Calculated properties

crystal	symmetry	system	functional	remark	surface energy σ [J/m^2]
Nb3B2	P4/mbm	(001) surface	DFT-r2SCAN	-	3.49
Ga2SiSe	Pna21	(120) surface	DFT-r2SCAN	-	0.64
Ta2CrB2(1 0 0) surface	P4/mbm, tetragonal	treated as non-magnetic	r²SCAN+rVV10	-	4.32
Nb2B3(1 3 1) surface	Cmcm, orthorhombic	-	DFT-r2SCAN	-	2.56
HgZn3Te4(2 3 0) surface	Pmn2_1, orthorhombic	-	r²SCAN+rVV10	-	0.34
Zr3Ga3C5(0001) surface	P6_3/mmc, hexagonal	-	DFT-PBEsol	-	0.81
TaSe7F48	R-3	(0001) surface	r²SCAN+rVV10	-	0.09
Sc6IrAg5(1 0 0) surface	Cmmm, orthorhombic	-	DFT-r2SCAN	-	1.23
Mg2SeS(1 1 3) surface	P-4m2, tetragonal	-	DFT-r2SCAN	-	0.76
NiGa15Bi8P8	C2	(001) surface	r²SCAN+rVV10	-	0.84
ZrTi2Ge(1 2 1) surface	P4_2/n, tetragonal	-	r²SCAN+rVV10	-	2.11
KV2Te3(1 1 1) surface	P2_1/m, monoclinic	-	r²SCAN+rVV10	-	0.65
Bi2OSe2(0 0 1) surface	P4/nmm, tetragonal	-	r²SCAN+rVV10	-	0.28
AgCdAlTe3	I-42d	(105) surface	DFT-r2SCAN	perhaps lowered by a distortion	0.33
Pd5PbP(1 1 1) surface	P4/mmm, tetragonal	-	DFT-r2SCAN	-	1.18
Hg2TeS(0 1 0) surface	Pna2_1, orthorhombic	-	r²SCAN+rVV10	perhaps lowered by a distortion	0.26
Ti3Mn2Rh(2 1 3) surface	P4/mmm, tetragonal	-	DFT-r2SCAN	-	2.38
lanthanum orthoantimonate (LaSbO4)	P2_1/c, monoclinic	(1 0 0) surface	r²SCAN+rVV10	-	1.08
T′-lanthanum cuprate(1 0 3) surface	I4/mmm, tetragonal	-	DFT-r2SCAN	may be polar	1.04
V2SiO5(1 1 2) surface	I4_1/amd, tetragonal	-	DFT-r2SCAN	-	1.55
AgCuIn2Se4(1 0 1) surface	I-4, tetragonal	-	r²SCAN+rVV10	-	0.50
CaYMg6(1 0 0) surface	P4/mmm, tetragonal	-	DFT-r2SCAN	-	0.84
ThPt2Zn4	P42/mnm	(221) surface	DFT-r2SCAN	-	1.30
BaNiSi2(0 1 0) surface	Cmcm, orthorhombic	treated as non-magnetic	DFT-r2SCAN	-	0.63